| crystal | case | method | remark | Arrhenius activation energy Ea with the adsorbed state as initial state, T = 250 °C [eV] | log10 k_fwd (k_fwd in s⁻¹, adsorbed reactant) at 250 °C | decadic logarithm of the reverse reaction rate constant, k in s⁻¹, at 250 °C | base-10 logarithm of the reactive sticking coefficient, 250 °C |
|---|---|---|---|---|---|---|---|
| α-cristobalite SiO2(101) with 4.9 Q³ silanols per nm² | reaction OH* + aniline → NHPh* + H2O, surface cell area 1.63 nm², p = 10 Pa | transition-state theory on ωB97M-V//r²SCAN+rVV10 | r2SCAN+rVV10 missed its lab check on sticking probabilities | 1.71 | -4.8 | 3.8 | -15.0 |